First-principles data

Formula & Space group & Functional & Unscreened plasma frequency [eV] & rms band velocity at the Fermi level [×10⁵ m/s] & Resistivity–mean free path product (ρλ) [×10⁻¹⁶ Ω m²] & Minimum unscreened plasma frequency [eV] & ω$_p$,max [eV] & Resistivity × MFP along the best axis [×10⁻¹⁶ Ω m²] \\
\hline
intermetallic CaY$_3$Ru & P2$_1$/m & DFT (r2SCAN) & 1.92 & 2.01 & 29.4 & 1.67 & 2.28 & 22.1 \\
intermetallic Y$_{11}$Cu$_4$Zn$_9$ & Cmmm & DFT (r2SCAN) & 2.67 & 2.91 & 22.1 & 1.39 & 4.00 & 10.7 \\
intermetallic Sr$_2$Mg$_4$Zn$_3$Ga & P$\bar{4}$m2 & DFT (r2SCAN) & 4.86 & 5.99 & 13.7 & 3.30 & 5.48 & 11.0 \\
Ca$_4$IrO$_6$ (calcium iridium oxide) & R$\bar{3}$c & DFT (r2SCAN) & 0.22 & 0.79 & 846 & 0.15 & 0.25 & 663 \\
FeRuP (iron ruthenium phosphide) & P4/nmm & DFT (r2SCAN) & 2.15 & 2.57 & 29.7 & 1.78 & 2.31 & 25.1 \\
Pt3Sn2Bi & Cmcm & DFT (r2SCAN) & 4.67 & 6.72 & 16.8 & 4.20 & 4.90 & 15.4 \\
RbK6NaO & P1 & DFT (r2SCAN) & 2.76 & 5.52 & 36.5 & 2.65 & 2.84 & 34.7 \\
RuRh4In5 & P4/mmm & DFT (r2SCAN) & 4.07 & 6.01 & 21.3 & 3.80 & 4.20 & 19.4 \\
LaV2Ge2 & I4/mmm & DFT (r2SCAN) & 2.40 & 2.56 & 24.1 & 1.03 & 2.84 & 17.7 \\
LuPd5As & P4/mmm & DFT (r2SCAN) & 3.09 & 5.07 & 29.7 & 2.95 & 3.35 & 29.2 \\
Ca$_2$Ni$_3$AlAs$_4$ (calcium nickel aluminum arsenide) & P$\bar{4}$m2 & DFT (r2SCAN) & 3.30 & 3.85 & 19.6 & 2.07 & 3.77 & 15.9 \\
intermetallic CaAu$_2$Zn$_3$ & P6/mmm & DFT (r2SCAN) & 5.09 & 7.23 & 15.2 & 4.18 & 6.55 & 10.1 \\
Sc$_6$ZnSe$_3$S$_2$ & C2/m & DFT (r2SCAN) & 3.22 & 4.59 & 22.4 & 2.73 & 3.45 & 19.6 \\
BaYCuSi$_3$ (barium yttrium copper silicide) & Fmmm & DFT (r2SCAN) & 2.89 & 3.88 & 25.0 & 2.16 & 3.54 & 17.0 \\
Y3Zn3Si & Imm2 & DFT (r2SCAN) & 3.48 & 3.80 & 16.3 & 2.10 & 4.06 & 11.6 \\
CaRuRhB2 & I-4m2 & DFT (r2SCAN) & 4.11 & 5.46 & 16.3 & 2.79 & 4.63 & 12.7 \\